crystal	system	method	remark	result
4H-carborundum	B–Mg complex (BSi–MgSi), 4H polytype, charge 0, C1 symmetry, local vibrational mode: the 2nd highest of 3, in a phonon gap	DFT (r2SCAN)	the ground state's spin is unsure	fractional contribution to the mode kinetic energy from a C neighbour 1.75 Å away from the B of the defect 0.28; fractional contribution to the mode kinetic energy from a C neighbour 1.76 Å away from the B of the defect 0.26; fraction of the mode's kinetic energy localized on the defect's B atom 0.13; fractional contribution to the mode kinetic energy from a C neighbour 1.67 Å away from the B of the defect 0.04; fractional contribution to the mode kinetic energy from a C neighbour 1.79 Å away from the B of the defect 0.02; fraction of the mode's kinetic energy on a nearby C atom 0.02
wurtzite zinc monoxide	Al–Sn complex (AlZn–SnZn), charge +1, Cs symmetry, local vibrational mode: the 6th highest of 7, in a phonon gap	DFT (r2SCAN)	the structure may be metastable in r2SCAN	fraction of the mode's kinetic energy localized on the defect's Al atom 0.29; kinetic energy distribution (KED) fraction for the more strongly contributing of 2 O atoms located 1.78 Å from the defect Al 0.13; fractional contribution to the mode's kinetic energy from the smaller contributor of 2 oxygen atoms 1.78 Å from the defect's aluminum 0.12; fraction of the mode's kinetic energy on one O atom 1.79 Å from the defect Al atom 0.07; mode kinetic energy fraction on the top contributor of 3 nearby Zn atoms 0.07; normalized kinetic energy distribution (KED) weight of the Zn atom contributing 2nd most to the mode out of 3 nearby 0.06